| Compound | Symmetry | Functional | Result |
|---|---|---|---|
| AcBiCr2O6 | R3 | r2SCAN+U | abs(m_spin) on Cr (SOC) 2.38 Bohr magnetons |
| NiPd14Te | Amm2 | r2SCAN | abs(m_spin) on Ni (SOC) 1.00 Bohr magnetons; spin contribution to the total magnetic moment with SOC 3.49 μB per formula unit |
| AcV3(BO3)4 | R3 | r2SCAN+U | abs(m_spin) on V (SOC) 1.52 Bohr magnetons; spin contribution to the total magnetic moment with SOC 6.00 μB per formula unit |
| K3Pu(BO3)2 | C2/m | r2SCAN+U | abs(m_spin) on Pu (SOC) 4.29 Bohr magnetons; spin contribution to the total magnetic moment with SOC 4.86 μB per formula unit |
| NpCoGe2 | Cmcm | r2SCAN | abs(m_spin) on Np (SOC) 3.48 Bohr magnetons; abs(m_spin) on Co (SOC) 0.15 Bohr magnetons |
| Ni7Ir2Cu2 | P-1 | r2SCAN | abs(m_spin) on Ni (SOC) 0.78 Bohr magnetons; abs(m_spin) on Ir (SOC) 0.56 Bohr magnetons; spin contribution to the total magnetic moment with SOC 6.28 μB per formula unit |
| RbIn2NpBr6 | R3 | r2SCAN+rVV10 | abs(m_spin) on Np (SOC) 3.62 Bohr magnetons; spin contribution to the total magnetic moment with SOC 3.88 μB per formula unit |
| Sc6CrTe2 | P-62m | r2SCAN | abs(m_spin) on Cr (SOC) 2.99 Bohr magnetons |
| LiMnPuO6 | P-31c | r2SCAN | abs(m_spin) on Mn (SOC) 2.40 Bohr magnetons; abs(m_spin) on Pu (SOC) 1.17 Bohr magnetons; spin contribution to the total magnetic moment with SOC 3.94 μB per formula unit |
| Fe5Ir | Cmmm | r2SCAN | abs(m_spin) on Fe (SOC) 2.93 Bohr magnetons; abs(m_spin) on Ir (SOC) 0.73 Bohr magnetons; spin contribution to the total magnetic moment with SOC 14.77 μB per formula unit |
| Ba2ScNpSe6 | P21/c | r2SCAN+rVV10 | abs(m_spin) on Np (SOC) 2.35 Bohr magnetons |
| Rb3YbF6 | P21/c | r2SCAN | abs(m_spin) on Yb (SOC) 0.89 Bohr magnetons; spin contribution to the total magnetic moment with SOC 0.92 μB per formula unit |
| GdBiTe3 | R3m | r2SCAN+rVV10 | abs(m_spin) on Gd (SOC) 7.01 Bohr magnetons |
| La2TiPd3Sb4 | P-4m2 | r2SCAN | abs(m_spin) on Ti (SOC) 1.08 Bohr magnetons; spin contribution to the total magnetic moment with SOC 1.70 μB per formula unit |
| Y5CoTe4 | I4/m | r2SCAN+rVV10 | abs(m_spin) on Co (SOC) 0.97 Bohr magnetons |
| KLiPuO3 | P21/m | r2SCAN+U | abs(m_spin) on Pu (SOC) 3.34 Bohr magnetons; spin contribution to the total magnetic moment with SOC 3.85 μB per formula unit |
| Hf2Co3Pt3 | Pmmm | r2SCAN | abs(m_spin) on Hf (SOC) 0.20 Bohr magnetons; spin contribution to the total magnetic moment with SOC 2.79 μB per formula unit |
| CaReO4 | Pbcn | r2SCAN | abs(m_spin) on Re (SOC) 0.38 Bohr magnetons; spin contribution to the total magnetic moment with SOC 0.97 μB per formula unit |
| MgUF5 | C2/c | r2SCAN+U | abs(m_spin) on U (SOC) 2.34 Bohr magnetons; spin contribution to the total magnetic moment with SOC 2.90 μB per formula unit |
| AgPtF4 | I4/mcm | r2SCAN | abs(m_spin) on Pt (SOC) 0.43 Bohr magnetons |
| TlBa2YCu2O7 | P4/mmm | r2SCAN | abs(m_spin) on Cu (SOC) 0.49 Bohr magnetons |
| Y6CoTe2 | Amm2 | r2SCAN+rVV10 | abs(m_spin) on Co (SOC) 1.26 Bohr magnetons |
| V2Te3Se | C2/m | r2SCAN+rVV10 | abs(m_spin) on V (SOC) 1.48 Bohr magnetons; spin contribution to the total magnetic moment with SOC 2.71 μB per formula unit |
| RbAgNpCl6 | P-31c | r2SCAN+rVV10 | abs(m_spin) on Np (SOC) 2.72 Bohr magnetons; spin contribution to the total magnetic moment with SOC 2.87 μB per formula unit |
| Sc2WCo5B2 | P4/mbm | r2SCAN | abs(m_spin) on Sc (SOC) 0.19 Bohr magnetons; abs(m_spin) on W (SOC) 0.19 Bohr magnetons; spin contribution to the total magnetic moment with SOC 3.09 μB per formula unit |
| Rb2PbCoO4 | I-4 | r2SCAN+U | abs(m_spin) on Co (SOC) 2.48 Bohr magnetons; spin contribution to the total magnetic moment with SOC 3.00 μB per formula unit |
| PbCeCuSe4 | P21/m | r2SCAN | abs(m_spin) on Ce (SOC) 0.53 Bohr magnetons |
| TaMn2Fe5 | I4/mmm | r2SCAN | abs(m_spin) on Ta (SOC) 0.49 Bohr magnetons; abs(m_spin) on Mn (SOC) 3.43 Bohr magnetons |
| K3Ce2AcS6 | C2/m | r2SCAN+rVV10 | abs(m_spin) on Ce (SOC) 0.99 Bohr magnetons |
| Sc6FeSb2 | P-62m | r2SCAN | abs(m_spin) on Fe (SOC) 2.37 Bohr magnetons; spin contribution to the total magnetic moment with SOC 0.76 μB per formula unit |
| MnAu6Al | I4/mmm | r2SCAN | abs(m_spin) on Mn (SOC) 4.09 Bohr magnetons; spin contribution to the total magnetic moment with SOC 4.08 μB per formula unit |
| InPuSn2Cl8 | P-1 | r2SCAN+U | abs(m_spin) on Pu (SOC) 4.55 Bohr magnetons; spin contribution to the total magnetic moment with SOC 4.85 μB per formula unit |